{"formula": "SiO2(101) (α-cristobalite, 4.9 F/nm²)", "case": "etch step (*O)3SiF + CF4(g) → (*O)2SiF2 + *OCF3 (CF4 breaking the Si-O back bond), 1.63 nm² surface cell", "xc": "HSE06-D3(BJ)//r²SCAN+rVV10 with a ωB97M-V cluster correction", "remark": "not checked against measurements", "energy of adsorption before reaction (negative = favourable) [eV]": -0.16, "product energy relative to the separated reactants [eV]": 0.56}
{"formula": "hydrogen-terminated Si(111) surface", "case": "reaction Ge2H6(g) + H* → GeH3* + GeH4(g) (exchange with a surface group; the molecule's Ge atom gives one of its own H atoms to the leaving group, and takes the surface's) at a surface Si atom, 1.15 nm² surface cell", "xc": "ωB97M-V//r²SCAN+rVV10 with a CCSD(T) cluster correction", "remark": "not checked against measurements", "ΔE_ads before reaction (negative if bound) [eV]": -0.28, "overall reaction energy, from separated reactants to separated products [eV]": -0.21, "reaction energy to the adsorbed product state, referenced to the separated reactants, before desorption [eV]": -0.42, "energy of desorption of the gaseous product [eV]": 0.21}